Calculated properties

Task: estimate the r2SCAN result for Ti2MnPt9 [P4/mmm].
Answer: density of states at the Fermi level 0.58 per eV per atom

Q: What does r2SCAN+rVV10 give for Ca4As2Se [Fd-3m]?
A: The VB1–VB2 splitting is 0.00 eV.

Task: estimate the r2SCAN result for Au2ZnSn2 [P2_1/m].
Answer: elastic constant C11 85.2 GPa, elastic constant C12 56.7 GPa, elastic constant C13 62.9 GPa, elastic constant C22 98.5 GPa, elastic constant C23 80.8 GPa and elastic constant C33 109 GPa

Task: estimate the r2SCAN+rVV10 result for SrCa2YbSb2O [I4mm].
Answer: mean Sr Bader volume 20.6 Å3, mean Ca Bader volume 13.4 Å3, mean Yb Bader volume 19.5 Å3, mean Sb Bader volume 50.1 Å3 and mean O Bader volume 15.9 Å3

Task: estimate the r2SCAN result for Sc2RuAuC [P4/mmm].
Answer: shear elastic modulus 69.9 GPa, Young's modulus of elasticity 181 GPa, Poisson's ratio (μ) 0.30, mass density 8.32 g/cm3, B 138 GPa and universal anisotropic index 1.4

Q: What does r2SCAN give for FeP3 [Im-3]?
A: The Fe–P nearest-neighbor distance is 2.25 Å and the closest P–P contact distance is 2.25 Å.

Task: estimate the r2SCAN result for Ca(OH)Cl [P6_3mc].
Answer: shear elastic modulus 22.0 GPa, Young's modulus of elasticity 56.9 GPa, Poisson's ratio (μ) 0.29, mass density 2.42 g/cm3, B 44.6 GPa and universal anisotropic index 0.19

Task: estimate the r2SCAN result for Nb3W2Mo2 [P-1].
Answer: partial DOS of Nb 4d states at E_F per eV and Nb atom 0.45, partial DOS of W 5d states at E_F per eV and W atom 0.36 and partial DOS of Mo 4d states at E_F per eV and Mo atom 0.39

Task: estimate the r2SCAN result for Nb12SnSb3 [Pmmm].
Answer: optical absorption per unit volume of a small spherical particle in water between 400 and 700 nm 10 μm²/μm³ and optical absorption per unit volume of a small spherical particle in water between 700 and 1350 nm 3.7 μm²/μm³

Task: estimate the r2SCAN result for In8Ga [I4/mmm].
Answer: 4p orbital population per Ga atom (occupied states) 1.7 and centroid of the occupied Ga 4p PDOS (E_F = 0) -3.47 eV

Task: estimate the HSE06 result for Sr2H2Po [I4/mmm].
Answer: calculated electronic band gap 1.90 eV

Task: estimate the r2SCAN+rVV10 result for BiSeCl [Pnma].
Answer: elastic constant C44 14.4 GPa, elastic constant C55 9.8 GPa and elastic constant C66 28.4 GPa